Computed values

A Zn atom (bonded to 5 O; to 4 O without the defect; 3.94 Å from the defect) at an O vacancy (charge +2; the missing O was bonded to 2 Ga and 2 Zn; nearest metals Zn at 2.1 Å, Ga at 2.5 Å, Ga at 2.6 Å, Ga at 2.6 Å and Zn at 2.7 Å) in amorphous Ga-Zn-O with Ga:Zn = 1:2 was studied in LAK on r2SCAN geometries (remark: such values missed their lab check; a learned potential made the glass), where its electric quadrupole interaction constant C_Q(⁶⁷Zn) equals 27.2 MHz. An O atom (bonded to 4 In at 2.06 to 2.34 Å) in amorphous In-Zn-O with In:Zn = 2:1 (undefected host, quenched structure no. 7) was studied in r²SCAN (remark: such values missed their lab check; a learned potential made the glass; the sign means little, as η is near 1), where its ¹⁷O quadrupolar coupling constant C_Q equals -2.21 MHz and its EFG asymmetry parameter η equals 0.94. Within a mean-field microkinetic model on RPBE//rev-vdW-DF2 (worse than guessing on published processes), thermal Cu ALD on Cu(111) with Cu(hfac)2 as the precursor and O3 as the co-reactant (doses: 10 Pa for 2 s then 100 Pa for 10 s, with 5 s purges, hfac: hexafluoroacetylacetonate) (remark: this model missed its lab check; the growth of metal is probably false, as such processes give oxides; the precursor already loosens a ligand as it lands; the model has no sink for the precursor's carbon, so any that stays limits growth; saturation is unsure, as dense layers rebuild the surface; no growth of Cu; that may be false, as this functional puts deposition too far uphill) is found to have a net areal density of Cu atoms added per cycle at 400 °C of 0.00 atoms/nm². Within HSE06 ΔSCF on r2SCAN geometries, a substitutional Sn dopant paired with a F interstitial defect in diamond-cubic germanium (at the measured lattice, charge +1, atom: Ge with 1 F at 1.88 Å and 3 Ge at 2.42 to 2.43 Å, 1.9 Å from the defect) (remark: such values missed their lab check; one k-point can split like atoms by about 0.3 eV) is found to have a Ge 2p core-level binding energy shift from the defect-free crystal of 0.97 eV. Within PBEsol ΔSCF on r2SCAN geometries, Mg at the Si position paired with N at the C position in 4H-carborundum (4H polytype, charge -1, on the Si site with 4 C at 1.88 to 1.89 Å and the C site with 4 Si at 1.88 to 1.90 Å, atom: Si with 1 N at 1.82 Å and 3 C at 1.87 to 1.88 Å, 1.8 Å from the defect) (remark: such values missed their lab check; the frozen core may make Si's shifts 10 to 20% too large) is found to have a Si 2p BE shift referenced to the same crystallographic site in the pristine host of 0.22 eV and a Si 2p core-level binding energy shift relative to the average over Si sites in the perfect crystal of 0.20 eV. Cr replacing Ta at a ⟨100⟩ dislocation of edge character in cubic Ta (tantalum metal) (space group Im-3m) (b = ⟨100⟩, ξ ∥ ⟨011⟩, (011) glide plane, defect repeated periodically every 9.3 Å along the line) was studied in RPBE on PBEsol geometries (remark: the same calculation in r2SCAN missed its lab check), where its binding energy to the dislocation (positive = attractive) equals 1.17 eV. An O atom (bonded to 2 Ga and 1 Zn; 3.44 Å from the defect) at interstitial H (charge -1; as H on metal; nearest metals Zn at 1.7 Å, Zn at 1.7 Å, Ga at 2.9 Å, Zn at 3.1 Å and Ga at 3.4 Å) in amorphous 1:3:6 indium-gallium-zinc oxide was studied in r²SCAN (remark: not checked against measurements; a learned potential made the glass; usually not the lowest form at this charge; without the cell's charged background, about 0.2 eV higher per unit of positive charge; with the core hole its sign may differ), where its O 1s binding energy shift without final-state effects, relative to the O average in the defect-free film equals 0.46 eV and its O 1s BE shift (initial state only, same atom, defective minus pristine) equals -0.08 eV. Within ωB97M-V/SMD//B3LYP-D4, the third TS of the aqueous SiF3-OSi(OH)3 + H3PO4 reaction (Si-O bond-breaking pathway, cluster model of SiO2) (4 further explicit waters, etchant at 1 mol/L, associative path; at this point: H transfer) is found to have a Wiberg bond index of the Si–O bond to the leaving group of 0.45, a net atomic charge of the silicon centre from intrinsic atomic orbitals of 1.95 e and an intrinsic atomic orbital (IAO) charge of the departing oxygen of -0.92 e. Sb on Hf's site in HfSiO4 (space group I41/amd) (net spin 1 μB at charge -4 and 0 μB at charge -5) was studied in HSE (remark: one charge is never the lowest (negative U); it has rearranged away from the named sites; an unsure charge correction; such values missed their lab check), where its PL band width W(0 K) for hole capture by the -5 state equals 0.56 eV. The band of the N-C stretch of CH2 bonded to C and N (mixed with the N-C stretch of CH3 bonded to N; 2 modes per cell) at the reacting site after the step O-H* + O-Hf(NEtMe)3* → (O)2Hf(NEtMe)2* + HNEtMe (earlier: Hf(NEtMe)4 binds at O-H and loses NEtMe as HNEtMe) on SiO2 (amorphous, surface OH: 4.1 nm⁻²) (simulation cell of 1.5 nm²) was studied in GGA-PBEsol (remark: such values missed their lab check in r2SCAN+rVV10; one small patch, and a learned potential made the glass; the product may have lower forms), where its harmonic vibrational frequency (intensity-weighted average) equals 1160 cm^-1. Mn at the Hf position in monoclinic hafnium dioxide (space group P2_1/c) (defect charge -2, spin moment 5 μB, concentration 1·10²⁰ cm⁻³, neglecting scattering by free electrons and holes) was studied in PBEsol (partly with r2SCAN force constants) + T-matrix and Boltzmann transport (remark: the same calculation in r2SCAN missed its lab check on dopants that give free carriers; the defect's scattering is probably a little low; leaves out scattering by the defect's spin or reorientation; the host's anharmonic force constants fit less well than usual), where its average defect scattering rate of 1.5 THz phonons from the force-constant difference alone equals 5.7 ns⁻¹, its average defect scattering rate of 2 THz phonons from the force-constant difference alone equals 42 ns⁻¹, its average defect scattering rate of 3 THz phonons from the force-constant difference alone equals 87 ns⁻¹, its average defect scattering rate of 4 THz phonons from the force-constant difference alone equals 62 ns⁻¹, its average defect scattering rate of 6 THz phonons from the force-constant difference alone equals 83 ns⁻¹ and its average defect scattering rate of 8 THz phonons from the force-constant difference alone equals 92 ns⁻¹. aqueous-phase Si–N bond breaking by HF in silicon nitride modeled by the Si(NH2)2(OH)-NHSiH3 cluster (associative path, 1 extra explicit water, 1 M etchant) was studied in r2SCAN-D4/SMD//B3LYP-D4 (remark: this method missed its lab check; probably overstates the barrier, as another protonated group would leave first; ωB97M-V's Si-N barriers are far below those from measured etch rates), where its Δ‡G at 25 °C (greatest increase from the reactants or any preceding local minimum) equals 64.2 kJ mol⁻¹ and its log10 of the per-bond transition state theory rate in s⁻¹ at 25 °C in 1 M etchant equals 1.6. SiBrCl2* → SiCl2* + Br* on Si-terminated ZrSi2(021) (c < a < b) was studied in r2SCAN+rVV10//rev-vdW-DF2 (remark: not checked against measurements), where its reaction energy with each species adsorbed separately equals -0.84 eV. a 4-layer GaSe stack with AbbA BaaB AbbA BaaB stacking (sites labeled bottom to top, uppercase for anions and lowercase for cations) was studied in HSE06 on r2SCAN+rVV10 geometries (remark: not checked against measurements), where its avg. ESP at layer 2 atoms minus avg. ESP at layer 1 atoms (bottom-up numbering) equals 8.5 mV, its avg. ESP at layer 3 atoms minus avg. ESP at layer 2 atoms (bottom-up numbering) equals 0.0 mV and its avg. ESP at layer 4 atoms minus avg. ESP at layer 3 atoms (bottom-up numbering) equals -8.5 mV. an Ir atom dissolved interstitially in amorphous SnO2 (charge state -1, ground-state site in each structural model, averaged over models) was studied in r²SCAN (remark: this method missed its lab check; a learned potential made the glass; charge or spin leaves the guest in some cells), where its distance between Ir and the closest atom equals 2.02 Å. A Ga atom (bonded to 4 O at 1.80 to 1.89 Å) in amorphous In-Ga-O with In:Ga = 1:2 (undefected host, quenched structure no. 4) was studied in r²SCAN (remark: such values missed their lab check; a learned potential made the glass; the sign means little, as η is near 1), where its ⁷¹Ga quadrupolar coupling constant C_Q equals 19.0 MHz and its EFG asymmetry parameter η equals 0.93. Within optB86b-vdW, a bilayer of ZrSSe (Se-Zr-S from the bottom) on GaSe midway between AbbA BaC and AbbA CbA stacking (anion positions in capital letters, lowest plane first, strained to remove the lattice mismatch) (remark: not checked against measurements) is found to have a potential step (top vacuum minus bottom vacuum) of -47.9 mV. SiH3SiHSiH3/NbSi2(10-12) (Si termination, CH3 precoverage 7.8 nm⁻²) (A = 1.53 nm²) was studied in RPBE//rev-vdW-DF2 (remark: the same calculation in rev-vdW-DF2 missed its lab check on clean surfaces; the surface itself rearranges; the layer rearranges into a higher form than its reference, and a lower one may exist; an adsorbed state may be short-lived; may include a further rebuilding of the surface), where its formation energy w.r.t. SiH4(g) + H2(g) equals 2.33 eV and its ΔΔE_ads vs. clean surface (positive = weaker binding) equals 2.88 eV. Within HSE, Mg at the Al position paired with Si at the Al position in alpha-aluminium oxide (space group R-3c) (charge +1, spin 1/2, about C1 symmetry, nucleus: Si with 6 O at 1.76 to 1.89 Å, part of the defect, 5.56 Å from the atom with the most spin) (remark: the isotropic part lacks core polarization) is found to have a ²⁹Si principal hyperfine coupling constant (smallest in magnitude) of 0.11 MHz, an intermediate-magnitude principal value of the ²⁹Si hyperfine tensor of -0.12 MHz and a ²⁹Si principal hyperfine coupling constant of largest magnitude of 0.12 MHz. Within rev-vdW-DF2 with HSE06 band edges, Hf at the Al position in tetragonal Al2SbAs (space group P-4m2) (ordered alloy, chemical potentials referenced to the elemental phases) (remark: not checked against measurements) is found to have a defect formation energy at mid-gap of 1.09 eV and a preferred defect charge q with the electron chemical potential at mid-gap of 1 e. a Si vacancy with N in place of C beside it near the interface of SiO2 on the polar faces of 4H-SiC (interface 1 (SiO2 on the silicon face, (0001), of 4H-SiC), 3.2 Å into the 4H-SiC) was studied in HSE (remark: one site in one model; a broken-symmetry spin state; this method missed its lab check), where its Et − Ev (0/-1), 4H-SiC equals 1.36 eV. A surface Si atom (bonded to 3 Si, and to O of the adsorbate; 1.9 Å below the adsorbate-free surface's top heavy atom) beside reacted BuPO3H2 (bonded to the surface, from which Cl came loose) on chlorine-passivated Si(100)-2×1 surface with a single Cl on every dimer atom (surface coverage 0.42 nm⁻²) was studied in r2SCAN+rVV10 (remark: other products may be lower), where its d_min(Si–Si) equals 2.36 Å, its Si-Si bond length (max) equals 2.40 Å and its length of the Si-O bond to the adsorbed species equals 1.70 Å. RuO2 (space group P42/mnm) (rutile-type structure, in shear on (001) along [010], other stresses relaxed) was studied in r²SCAN, where its strain energy at 35.9% shear strain equals 513.9 meV atom⁻¹, its strain energy at 36.8% shear strain equals 544.1 meV atom⁻¹ and its strain energy at 38.5% shear strain equals 508.8 meV atom⁻¹. The bound S–vacancy pair, with the vacancy on the Ti site, in cubic TiC (titanium monocarbide) (space group Fm-3m) was studied in r²SCAN (remark: not checked against measurements; the lowest interstitial has a host atom off its site, which may take a high barrier to reach; in the undisturbed crystal it would dissolve less, bind to vacancies much more strongly and perhaps move faster; the lone vacancy reconstructs, with host C displaced off the lattice sites), where its log10 of the vacancy concentration per host atom required to trap 50% of the S at 100 °C equals -49.3, its log10 of the vacancy concentration per host atom required to trap 50% of the S at 400 °C equals -26.9 and its log10 of the vacancy concentration per host atom required to trap 50% of the S at 800 °C equals -16.5.